Calculated properties

## Si(001)-2×1 surface without adsorbates, band of the antisymmetric stretch of H bonded to two Si (one mode per cell) at the reacting site after the step Si2H6(g) → Si2H5* + H* (at the two atoms of one dimer (bare Si and bare Ge)), 2.4 nm² cell
DFT-PBEsol results
remark: the product may have lower forms
harmonic wavenumber: 1731 cm-1

## the reaction SiH2OCH(CH3)2* → CH3CH(CH3)O* + SiH2* on Si-terminated C49-TiSi2(021) (axes a < c < b)
r2SCAN+rVV10//rev-vdW-DF2 results
remark: not checked against measurements
reaction energy (each species adsorbed separately): -0.57 eV